Simulation summary

Calculations on the (201) symmetric tilt grain boundary with tilt axis [010] in C11b MoSi2 with DFT (r2SCAN) yield a largest cavity radius, center to nearest nucleus of 2.32 Å. Calculations on the Σ5 (310)[001] symmetric tilt grain boundary in fcc Ir with DFT (r2SCAN) yield a largest cavity radius, center to nearest nucleus of 2.13 Å. With DFT (r2SCAN), we obtain for the (0 1 -1)/(-4 5 -1) asymmetric tilt grain boundary with a 49.1° misorientation about [111] in fcc Cu a radius of the largest sphere containing no nuclei of 1.93 Å. Calculations on Σ3 [1-10](112) symmetric tilt grain boundary in fcc Ag with DFT (r2SCAN) (remark: a lower structure may exist; may depend on the cell's size) yield a largest cavity radius, center to nearest nucleus of 2.21 Å. Calculations on the Σ77 (645)[11-2] symmetric tilt grain boundary in CsCl-type RuAl with DFT (r2SCAN) yield a largest cavity radius, center to nearest nucleus of 2.10 Å. With DFT (r2SCAN), we obtain for the (111) twin boundary in NiSi of MnP structure type a largest cavity radius, center to nearest nucleus of 2.15 Å. With DFT (r2SCAN), we obtain for the Σ9 (114)[1-10] symmetric tilt grain boundary in bcc Fe (remark: r2SCAN probably overstates its magnetism) a largest cavity radius, center to nearest nucleus of 2.00 Å. Calculations on the Σ49 (9-14)[11-2] symmetric tilt grain boundary in fcc Rh with DFT (r2SCAN) yield a largest cavity radius, center to nearest nucleus of 2.24 Å. With DFT (r2SCAN), we obtain for the asymmetric 48.2° grain boundary (5 -7 1)/(-1 -1 1) (Σ15) in bcc Mo a radius of the largest sphere containing no nuclei of 2.24 Å. With DFT (r2SCAN), we obtain for the antiphase boundary on (0 0 1) with displacement vector 1/2[1 0 0] in fluorite CoSi2 a radius of the largest sphere containing no nuclei of 2.31 Å. Calculations on the Σ5 (110)/(7-10)[001] asymmetric tilt grain boundary in bcc Nb with DFT (r2SCAN) (remark: may depend on the cell's size) yield a largest cavity radius, center to nearest nucleus of 2.20 Å. Calculations on the Σ11 (110) twist grain boundary in bcc W with DFT (r2SCAN) yield a largest cavity radius, center to nearest nucleus of 2.05 Å. Calculations on the Σ83 (119)[1-10] symmetric tilt grain boundary in rock-salt TiN with DFT (r2SCAN) yield a largest cavity radius, center to nearest nucleus of 3.16 Å. Calculations on the Σ19 (532)[-111] symmetrical tilt grain boundary in body-centered cubic tantalum with DFT (r2SCAN) (remark: may depend on the cell's size) yield a largest cavity radius, center to nearest nucleus of 2.00 Å. With DFT (r2SCAN), we obtain for the Σ75 (7-51)[11-2] symmetric tilt grain boundary in CsCl-type NiAl (remark: may depend on the cell's size) a largest cavity radius, center to nearest nucleus of 2.08 Å. Calculations on the Os-rich planar antiphase boundary with habit plane (1 0 0) and shift vector 1/2[1 -1 1] in OsAl with the CsCl structure with DFT (r2SCAN) yield a radius of the largest sphere containing no nuclei of 1.74 Å.